With SevenNet-l3i5 (machine-learned potential), we obtain for Pt<sub>8</sub>Ag (space group No. 162) (remark: without LO-TO splitting) a top optical phonon of 170 cm⁻¹.
Calculations on Hf5TaFe4 (space group P4/mmm) with PET-OMat-S (machine-learned potential) (remark: without LO-TO splitting) yield a top optical phonon of 237 cm⁻¹.
With PET-OMAD-S (machine-learned potential), we obtain for CsGaP (space group No. 71) (remark: without LO-TO splitting) a top optical phonon of 350 cm⁻¹.
With r²SCAN, we obtain for Au<sub>5</sub>Ag<sub>4</sub>In<sub>2</sub> (space group No. 55) (remark: without LO-TO splitting) a top optical phonon of 157 cm⁻¹.
With PET-MAD-S 1.6+D3(BJ) (machine-learned potential), we obtain for ordered Sn<sub>0.75</sub>Ge<sub>0.25</sub>S<sub>0.25</sub>Se<sub>1.75</sub> (space group No. 8) (remark: without LO-TO splitting) a top optical phonon of 308 cm⁻¹.
Calculations on Ga<sub>3</sub>NPSb (space group No. 156) with GGA-PBEsol (remark: without LO-TO splitting) yield a top optical phonon of 558 cm⁻¹.
With GGA-PBEsol, we obtain for Mo<sub>2</sub>Ru<sub>3</sub>Ni (space group No. 156) (remark: without LO-TO splitting) a top optical phonon of 257 cm⁻¹.
With GGA-PBEsol, we obtain for YPt2Cu2 (space group I4/mmm) (remark: without LO-TO splitting) a top optical phonon of 202 cm⁻¹.
Calculations on Sc<sub>4</sub>HfPd<sub>5</sub> (space group No. 123) with PET-OMat-S (machine-learned potential) (remark: without LO-TO splitting) yield a top optical phonon of 241 cm⁻¹.
Calculations on SrInBF<sub>6</sub> (space group No. 1) with rVV10 (remark: without LO-TO splitting) yield a top optical phonon of 1061 cm⁻¹.
Calculations on Pt<sub>2</sub>AgTe<sub>3</sub> (space group No. 164) with MACE-MPA-0 (machine-learned potential) (remark: without LO-TO splitting) yield a top optical phonon of 181 cm⁻¹.
With GGA-PBEsol, we obtain for BaYIn2 (space group P4/mmm) (remark: without LO-TO splitting) a top optical phonon of 127 cm⁻¹.
Calculations on BaNiCu<sub>2</sub> (space group No. 160) with SevenNet-0 (machine-learned potential) (remark: without LO-TO splitting) yield a top optical phonon of 221 cm⁻¹.
With rVV10, we obtain for Pd<sub>2</sub>GeO<sub>6</sub> (space group No. 12) (remark: without LO-TO splitting) a top optical phonon of 573 cm⁻¹.
With GGA-PBEsol, we obtain for RhPdNiAl (space group F-43m) (remark: without LO-TO splitting) a top optical phonon of 292 cm⁻¹.
Calculations on ScIrO<sub>4</sub> (space group No. 14) with GGA-PBEsol (remark: without LO-TO splitting) yield a top optical phonon of 703 cm⁻¹.
With PET-OMat-S+D3(BJ) (machine-learned potential), we obtain for GeSSe (space group No. 14) (remark: without LO-TO splitting) a top optical phonon of 383 cm⁻¹.
Calculations on Ta<sub>4</sub>Nb<sub>2</sub>C<sub>5</sub> (space group No. 12) with PET-OMat-S (machine-learned potential) (remark: without LO-TO splitting) yield a top optical phonon of 678 cm⁻¹.
Calculations on ordered In<sub>0.2</sub>Ga<sub>0.2</sub>Al<sub>0.6</sub>P (space group No. 44) with MACE-MPA-0+D3(BJ) (machine-learned potential) (remark: without LO-TO splitting) yield a top optical phonon of 450 cm⁻¹.
With PET-MAD-S 1.6 (machine-learned potential), we obtain for PtAl<sub>4</sub>Ge (space group No. 123) (remark: without LO-TO splitting) a top optical phonon of 345 cm⁻¹.
With MACE-MPA-0 (machine-learned potential), we obtain for RuNbO<sub>4</sub> (space group No. 113) (remark: without LO-TO splitting) a top optical phonon of 726 cm⁻¹.
Calculations on Ca<sub>4</sub>PtAu (space group No. 123) with PET-OMat-S (machine-learned potential) (remark: without LO-TO splitting) yield a top optical phonon of 212 cm⁻¹.
With GGA-PBEsol, we obtain for Co<sub>2</sub>Cu<sub>2</sub>Al (space group No. 166) (remark: without LO-TO splitting) a top optical phonon of 403 cm⁻¹.
With EAM (force field), we obtain for PtAgCu5Al (space group R3m) (remark: without LO-TO splitting) a top optical phonon of 273 cm⁻¹.